compound & symmetry & case & theory & remark & result \\
\hline
α-Al2O3 & - & vacant oxygen site, charge +1, spin 1/2, about C2 symmetry, nucleus: Al with 5 O at 1.84 to 1.95 Å, with the most spin, mean of 2 alike & HSE06 & the isotropic part lacks core polarization & aluminum-27 A-tensor principal value closest to zero 127 MHz; intermediate-magnitude principal value of the ²⁷Al hyperfine tensor 127 MHz; aluminum-27 A-tensor principal value with the largest magnitude 166 MHz \\
surface dissociation step CH3OH* + * → CH2OH* + H* on Co/Si-terminated CoSi2(110) & - & - & r²SCAN+rVV10//rev-vdW-DF2 & the same calculation in rev-vdW-DF2 missed its lab check & E_TS − E_IS, with the adsorbed reactant as initial state 1.10 eV; saddle-point energy with respect to the gaseous reactant 0.32 eV \\
wurtzite ZnO & P63mc & Si on O's site & DD-RSH-CAM & the host's gap may be too wide & charge-state transition level (4+/2+) referenced to the VBM 2.87 eV; charge-state transition level (4+/2+) under the CBM 1.07 eV \\
quartz (SiO2) & #154 & pair made of a nitrogen substitutional on oxygen and a tin substitutional on silicon, charge 0, C1 symmetry & r²SCAN & - & length of the defect's N-Si bond 1.717 Å; total spin moment m_spin 1 Bohr magnetons \\
rutile TiO2 with 2 Y for Ti and 1 O vacancy in 8 formula units & - & lowest arrangement found, stress-free, space group Imm2, the ideal rutile cell's axes a ≤ b, single domain at 0 K and fixed strain & r²SCAN+rVV10 with PBEsol's Born charges and ε∞ & this method missed its lab check; undoped rutile TiO2 comes out much too soft & secant permittivity along c between ±1 MV/cm 44.4; induced polarization ΔP_c (E ∥ c, 1 MV/cm) 3.84 μC/cm2; stored energy density at 1 MV/cm along the c axis 1.92 J/cm³ \\
intermediate in the gas-phase ligand-exchange reaction TiCl4 + AlI3 → TiCl3I + AlClI2 & - & singlet, with both the old and the new bonds & ωB97X-D3(BJ) & - & Ti–Cl distance (bond broken in the reaction) 2.53 Å; Ti-Cl MBO (bond broken on reaction) 0.55; Al–I distance (bond broken in the reaction) 2.59 Å; Al-I MBO (bond broken on reaction) 0.68; Ti–I distance (bond formed in the reaction) 2.71 Å; Mayer bond index of the Ti-I bond that the reaction creates 0.82 \\
Cu (111), bare & - & reaction Hf(NEtMe)4 → Hf(NEtMe)3* + NEtMe* (Hf(NEtMe)4 = tetrakis(ethylmethylamido)hafnium) at a full inhibitor layer of acetylacetone (enol) (bound by Hacac → C5H7O2* + ½ H2; 2.7 per nm²), 1.48 nm² cell, gas at 10 Pa & transition-state theory on r²SCAN+rVV10 & not checked against measurements; a product has no bond to the surface, and might desorb; from a constrained structure, not a true saddle; includes a rearrangement of the surface; the inhibitors move aside, over an unknown barrier; the top may be a constrained point on the way into the layer; with estimated vibrations & log10(net TOF / s⁻¹) at 150 °C, without competing reactions -2.2; log10(net TOF / s⁻¹) at 250 °C, without competing reactions -2.6; log10(net TOF / s⁻¹) at 350 °C, without competing reactions -3.2 \\
one Ir atom on substrate-free monolayer 1H-WSe2 with one vacant W site & - & where it lands from above & r²SCAN+rVV10 & this method missed its lab check & Δz from the sheet mid-plane (positive upward) 2.42 Å \\
isolated neutral O–Hf atom pair & - & lowest electronic state found & scalar-relativistic r²SCAN & - & ε_HOMO(R = 1.1 Å) -3.82 eV; ε_HOMO(R = 1.2 Å) -4.14 eV; ε_HOMO(R = 1.3 Å) -4.39 eV; ε_HOMO(R = 1.4 Å) -4.61 eV; ε_HOMO(R = 1.5 Å) -4.82 eV \\
Gd,Nb-codoped polar orthorhombic HfO2 (Pca2₁) with 12.5% Gd and 12.5% Nb on the cation sites & - & stress-free, one quasi-random Hf24Gd4Nb4O64 cell, uniform polarization reversal through the tetragonal structure & PBEsol & not checked against measurements & activation barrier for ferroelectric switching 42.7 meV per formula unit; E_reversed − E_initial (dopants fixed in place) -4.2 meV per formula unit; half of the polarisation reversal 2P_s along the c-axis 53.6 μC/cm2 \\
HfI4 adsorbed on fluorinated monoclinic HfO2(-111), with 18.3 F per nm² & - & coverage 0.76 per nm², intact & ωB97M-V//r²SCAN+rVV10 & not checked against measurements; the surface is metastable, as it has a lower form; at best metastable, as a reacted form is lower in r2SCAN+rVV10; a bond of the surface opens & energy of adsorption, negative when adsorption is favorable -1.25 eV \\
(Ca, Si)-codoped w-GaN with Ca on 12.5% and Si on 12.5% of cation sites & - & stress-free, one quasi-random Ga36Ca6Si6N48 cell & PBEsol & the same calculation in r2SCAN+rVV10 missed its lab check & high-frequency dielectric constant perpendicular to the c axis 5.85; high-frequency dielectric constant parallel to the c axis 5.96 \\
Si2CN4 & #41 & phosphorus substitutional on silicon & r²SCAN & - & net atomic charge of P from Bader analysis, defect charge state +1 3.71 e; net atomic charge of P from Bader analysis, defect charge state -1 2.13 e \\
IrF5(a) + AlH3F(a) → IrHF5(a) + AlH2F(a) on an Ir(111) surface & - & - & r²SCAN+rVV10//rev-vdW-DF2 & this method puts whole depositions too far uphill; a bond is so stretched that an adsorbate may be little more than its pieces & surface reaction energy ΔE, each adsorbate in its own cell 0.87 eV \\
the reaction Si2H6* + Br* → SiH3SiH2* + HBr* on Mo(110) precovered with 5.3 Br per nm² & - & 1.12 nm² cell & optB88-vdW//rev-vdW-DF2 & not checked against measurements; an adsorbed state may be short-lived; only a state on top of the layer, and a chemisorbed one may have been missed; it may split as it lands; the layer rearranges into a higher form than its reference, and a lower one may exist & surface reaction energy ΔE, each adsorbate in its own cell 0.22 eV \\
amorphous mixed oxide of indium, gallium and zinc in the atomic proportions 1:2:1 & - & H atom (neighbours Zn at 1.64 Å (which has 3 O), Zn at 1.69 Å (3 O); nearest O at 2.91 and 2.92 Å) at an O vacancy holding two H (charge 0; as two H on metals; the missing O was bonded to 1 Ga and 3 Zn; nearest metals Zn at 1.7 Å, Zn at 1.9 Å, Zn at 1.9 Å, Ga at 2.4 Å and In at 3.5 Å) & HSE06 on r²SCAN geometries & such values missed their lab check, which had only other elements; a learned potential made the glass; includes a lasting rearrangement of the glass & quadrupolar coupling C_Q(²H) 0.062 MHz; quadrupole asymmetry parameter η 0.47 \\
gas-phase dissociation Mo(CO)2(PMe3) → Mo(CO)2 + PMe3 & - & - & PBE0-D3(BJ)//ωB97X-D3(BJ) & not checked against measurements; a ground state's spin is unsure & 0 K bond dissociation energy 2.51 eV \\
TiO2 in the rutile structure with Ga on 2 of the Ti sites and 1 O site left vacant in 8 formula units & - & lowest arrangement found, stress-free, space group P1, the ideal rutile cell's axes a ≤ b & PBEsol on r²SCAN+rVV10 geometries & not checked against measurements & average Born effective charge of Ga along the a axis 3.22 e; mean Born effective charge Z*_bb of Ga 3.22 e; average c-axis Born charge of gallium 3.99 e; average Born effective charge of Ti along the a axis 5.79 e; mean Born effective charge Z*_bb of Ti 5.81 e; average c-axis Born charge of titanium 6.64 e \\
*RuH(PF3)4 → *RuH(PF3)3 + *PF3 on the Al-terminated (100) facet of RuAl & - & - & harmonic transition-state theory on RPBE//rev-vdW-DF2 & - & log10 k_f(200 °C) in s⁻¹ -0.5; log10 k_f(300 °C) in s⁻¹ 1.9; log10 k_f(400 °C) in s⁻¹ 3.5 \\
SiMe4 adsorbed on bare monoclinic ZrO2(-111) & - & coverage 0.75 per nm², intact & ωB97M-V//r²SCAN+rVV10 & not checked against measurements & energy of adsorption, negative when adsorption is favorable -0.73 eV \\
InGaZnO4 in a low-density amorphous state at 5.53 g/cm³ & - & In atom (bonded to 6 O; 2.72 Å from the defect) at interstitial H (charge +1; as a hydroxyl; nearest metals Ga at 2.4 Å, In at 2.7 Å, Ga at 2.8 Å, Zn at 2.9 Å and Ga at 2.9 Å) & HSE06 on r²SCAN geometries & such values missed their lab check, which had only other elements; a learned potential made the glass; the sign means little, as η is near 1 & nuclear quadrupole interaction constant C_Q(¹¹⁵In) 143 MHz \\
gas-phase dissociative electron attachment e⁻ + Co(MeCp)(CO) → Co(CO)⁻ + MeCp & - & - & ωB97M-V//ωB97X-D3(BJ) & not checked against measurements; spin-contaminated & thermodynamic threshold (T = 0 K) 3.13 eV \\
elementary step TiF4* + AlCl2* → AlCl2F* + TiF3* on the Al-terminated (110) surface of γ-TiAl & - & - & harmonic transition-state theory on optB88-vdW//rev-vdW-DF2 & the same calculation in rev-vdW-DF2 missed its lab check on barriers & log10 k_fwd (s⁻¹ per site, unit coverages) at 200 °C 7.1; log10 k_fwd (s⁻¹ per site, unit coverages) at 300 °C 8.1; log10 k_fwd (s⁻¹ per site, unit coverages) at 400 °C 8.8; log10(k_rev/s⁻¹) at 300 °C, per site at unit coverages 12.1 \\
gas-phase dissociative electron attachment e⁻ + W(CO)4(NCMe) → W(CO)3(NCMe)⁻ + CO & - & NCMe: acetonitrile & r²SCAN-D4//ωB97X-D3(BJ) & not checked against measurements & thermodynamic threshold (T = 0 K) 0.26 eV \\